First-principles data

Crystal & Symmetry & Functional & Heat of formation [eV/atom] \\
\hline
PbGa4Ge3Sb4O24 & Pmm2 & DFT (r2SCAN) & -1.71 \\
IrTe2 & Pnma & DFT (r2SCAN) & -0.33 \\
RuBr2 & P-3m1 & rev-vdW-DF2 & -0.08 \\
Cu$_{12}$Ti$_{4}$SiO$_{16}$ & No. 197 & hybrid DFT (HSE06) & -1.62 \\
KZnBiSb & No. 139 & DFT (r2SCAN) & -0.30 \\
HfTaNb$_{2}$C$_{3}$N & No. 123 & DFT (r2SCAN) & -0.96 \\
Pr$_{4}$W$_{8}$Si$_{8}$C$_{3}$ & No. 123 & DFT (r2SCAN) & -0.38 \\
CuAlTe2 & I-42d & HSE06+D3 & -0.41 \\